Crystal	Symmetry	Functional	Result
MnAuZn3	Cmcm	DFT (r2SCAN)	electron occupation of the 3d subshell per manganese atom 5.7; centre of gravity of the occupied Mn 3d states with respect to the Fermi energy -3.43 eV; electron occupation of the 5d subshell per gold atom 9.7; centre of gravity of the occupied Au 5d states with respect to the Fermi energy -5.57 eV; electron occupation of the 3d subshell per zinc atom 10; centre of gravity of the occupied Zn 3d states with respect to the Fermi energy -7.93 eV
SrGaBi	Pnma	r2SCAN+rVV10	nearest-neighbour Ga–Ga distance 2.67 angstrom; closest Ga–Bi contact distance 2.87 angstrom; closest Sr–Bi contact distance 3.33 angstrom
Dy5Au2Bi	I4/mcm	DFT (r2SCAN)	real dielectric function ε1(633 nm) -2.3; dielectric loss factor ε″ at 633 nm wavelength 13
TiNb3	Fm-3m	DFT (r2SCAN)	interband ε2 at 0.5 eV 79; interband ε2 at 0.75 eV 32; interband ε2 at 1 eV 21; interband ε2 at 1.25 eV 21; interband ε2 at 1.5 eV 18; interband ε2 at 2 eV 16
ThRu4P12	Im-3	r2SCAN shifted to the HSE06 gap	α at 589 nm (direct transitions only) 13 per μm; limiting efficiency of a 0.5-micrometre-thick solar cell based on the direct absorption spectrum 2.6 %
EuGa2(SeO3)4	P2/m	DFT (r2SCAN)	NV (300 K) 1.3e+21 per cm³; VB1–VB2 splitting in the spin channel of the VBM 0.00 eV
Gd3In	Pm-3m	DFT (r2SCAN)	magnetization M 5.8 μB per atom
Nb7Co6 μ phase	-	DFT (r2SCAN)	N(EF) 0.94 per eV per atom